DFT results

Task: estimate the MACE-MPA-0 (machine-learned potential) result for Al5BN3P3 in Cm, no. 8.
Answer: atomic volume 14 A^3/atom